* 4H-CSi, ε_biax = -0.5% in the (11-20) plane: DFT (PBEsol) lowest zone-centre optic mode frequency (negative when imaginary) 187.4 1/cm, Tr(κL)/3 at 300 K 439.5 W/mK, κ_lat ⊥ c at 300 K 470.5 W/mK, lattice thermal conductivity in the c direction at 300 K 377.5 W/mK, average lattice thermal conductivity of the isotopically pure crystal at 300 K 496.3 W/mK [experimental value: unstrained CSi (4H, P63mc): thermal conductivity = 4.9 W/(cm K), or 490 W/(m K) (300 K), thermal conductivity = 471 W/(m K) (single crystal, in the basal plane, 300 K, semi-insulating), thermal conductivity = 324 W/(m K) (single crystal, along c, 300 K, semi-insulating)]
* tetragonal Co2HfSi2 (space group #139): CHGNet 0.3.0 (machine-learned potential) lowest zone-centre optic mode frequency (negative when imaginary) 46.10 1/cm
* orthorhombic NiW (space group #51): PET-OMat-S (machine-learned potential) lowest zone-centre optic mode frequency (negative when imaginary) 57.12 1/cm
* Sc2Zr2Cu (space group I4/mmm): MACE-MPA-0 (machine-learned potential) lowest zone-centre optic mode frequency (negative when imaginary) 75.28 1/cm
* trigonal HgTe3Zn2 (space group #156), [1-100]–[11-20] shear strain: +2.4%: r2SCAN meta-GGA lowest zone-centre optic mode frequency (negative when imaginary) 23.98 1/cm
* rhombohedral CNTiV (space group #160), under 2.5 GPa: GFN1-xTB (tight binding) lowest zone-centre optic mode frequency (negative when imaginary) 188.8 1/cm
* SrSi2-type BaSi2, ε_biax = +2.4% in the (001) plane: SOGGA lowest zone-centre optic mode frequency (negative when imaginary) 54.16 1/cm
* tetragonal B2NP (space group #115): optB86b-vdW lowest zone-centre optic mode frequency (negative when imaginary) 409.6 1/cm